Task: estimate the DFT-PBEsol result for Sr2Bi2S5 in C2/m, No. 12.
Answer: ε(0) 38.9

Task: estimate the DFT-PBEsol result for Li3H3ICl2Br3 in Cm, No. 8.
Answer: ε(0) 5.8